Computed values

Task: estimate the LDA result for Sc2FeAl4Si2 (I4/mmm).
Answer: formation energy per atom -0.6 eV atom⁻¹

Q: What does PBEsol give for Ni<sub>2</sub>Pt<sub>2</sub>Ru<sub>3</sub>Mn<sub>3</sub> (P4mm, No. 99) (remark: not the ground state)?
A: The formation energy per atom is 0.0 eV atom⁻¹.

Task: estimate the PBEsol result for AlGa<sub>6</sub>N<sub>3</sub>P<sub>4</sub> (R3m, No. 160).
Answer: formation energy per atom -0.3 eV atom⁻¹

Q: What does r2SCAN give for CoMg<sub>3</sub>O<sub>6</sub> (R-3, No. 148)?
A: The formation energy per atom is -2.0 eV atom⁻¹.

Q: What does OFR2 give for Pd4SnSb (P4mm)?
A: The formation energy per atom is -0.4 eV atom⁻¹.

Q: What does RPA@PBEsol give for HfPdCoGa (F-43m) (remark: doubtful: it includes the strain energy of another functional's geometry)?
A: The formation energy per atom is -0.5 eV atom⁻¹.

Task: estimate the MACE-MPA-0+D3(BJ) (machine-learned potential) result for GaBiO<sub>3</sub> (P4mm, No. 99).
Answer: formation energy per atom -1.8 eV atom⁻¹

Task: estimate the SevenNet-l3i5 (machine-learned potential) result for Co<sub>6</sub>BSnPb (P4<sub>2</sub>/mmc, No. 131).
Answer: formation energy per atom 0.0 eV atom⁻¹

Task: estimate the PBEsol result for CuPt<sub>2</sub>Ta (P4/mmm, No. 123).
Answer: formation energy per atom -0.5 eV atom⁻¹

Q: What does PBEsol give for InY<sub>3</sub>Mg<sub>2</sub> (P-3m1, No. 164)?
A: The formation energy per atom is -0.3 eV atom⁻¹.

Task: estimate the rev-vdW-DF2 result for Pt1 Se4 V1 (C2/m).
Answer: formation energy per atom -0.5 eV atom⁻¹

Q: What does HSE06 give for Ga<sub>3</sub>TiZr<sub>2</sub> (P4/mmm, No. 123)?
A: The formation energy per atom is -0.4 eV atom⁻¹.

Task: estimate the r2SCAN result for CoNbGe (Pnma, No. 62).
Answer: formation energy per atom -0.4 eV atom⁻¹

Q: What does r2SCAN give for RbIF6 (R-3m)?
A: The formation energy per atom is -2.1 eV atom⁻¹.

Task: estimate the r2SCAN+rVV10 result for Y4Co4Ga (C2/m).
Answer: formation energy per atom -0.2 eV atom⁻¹

Q: What does HSE06 give for ZrAl6 (Fm-3m)?
A: The formation energy per atom is -0.2 eV atom⁻¹.